monoclinic Zr₆MoAg (C2/m)
functional: DFT (PBEsol)
remark: doubtful: it relaxed to a cell whose proportions differ from the given one's by over 8%
density of states within about 0.2 eV of the Fermi level: 1.017 states/eV per atom
shear modulus (Hill average): 42.18 GPa
Young's modulus (Hill average): 112.7 GPa
elastic constant C11: 168.4 GPa
elastic constant C12: 85.09 GPa
elastic constant C13: 95.18 GPa

MnBeTe2 (Cm)
functional: r2SCAN meta-GGA
remark: not the ground state; doubtful: the cell and its end members may not have kept one structure
energy of mixing from BeTe and MnTe in the F-43m structure: 27.37 meV/atom

orthorhombic BeZn₂SSe₂ (Imm2)
functional: DFT (PBEsol)
hole mass (harmonic mean over directions): 0.328 m_e
shear modulus (Hill average): 36.59 GPa
Young's modulus (Hill average): 94.32 GPa
Poisson's ratio (Hill average): 0.289
longitudinal speed of sound in a polycrystal: 5.124 km/s

orthorhombic InGa₅Al₂N₈ (C222), neutral missing Ga atom (site 2 of 3), 32-atom cell
functional: TASK
net spin moment of the cell: 3 μB
largest spin moment on one atom: 0.589 μB

orthorhombic Hf₅Ga(010) (Cmmm), 13.1 Å film
functional: SCAN+rVV10
calculated band gap: 0.00 eV

monoclinic PdSnSe₄ (C2/m), isolated sheet, 4 layers
functional: SCAN+rVV10
calculated smallest direct gap: 0.954 eV

tetragonal ordered W₀.₅Mo₀.₅Si (P4mm), substitutional Ta on the Mo site, 1 in 8
functional: r2SCAN+rVV10
substitution energy: 0.07 eV

reidite (ZrSiO4) (I41/a), V substituting for Si, 1 in 4
functional: r2SCAN meta-GGA
net spin moment of the cell: 1 μB
largest spin moment on one atom: 0.783 μB

orthorhombic ordered Ba₀.₅Sr₀.₅Ge (Pmc2₁)
functional: DFT (PBEsol)
elastic Debye temperature: 240.2 K

triclinic MgHfZn₁₁ (P1̄), substitutional Ga on the Zn site (next to 10 Zn), 1 in 22
functional: optB88-vdW
remark: doubtful: it includes the strain energy of another functional's geometry
substitution energy: 0.34 eV

orthorhombic Nb₂NiSi₂ (Immm)
functional: DFT (PBEsol)
density of states within about 0.4 eV of the Fermi level: 0.350 states/eV per atom

RuCu3Al6 (P3m1), neutral Al vacancy (site 3 of 6), 30-atom cell, from the pure elements
functional: MS-PBEl
remark: doubtful: it includes the strain energy of another functional's geometry
formation energy: 2.95 eV